Simulation summary

We ran r2SCAN+D3(BJ) on ZrPoTe (P63mc) and found that its cell volume per atom is 32.4 Å³ per atom.